tetragonal Lu2NbVO8 in I-4; optB88-vdW; calculated band gap: 2.72 eV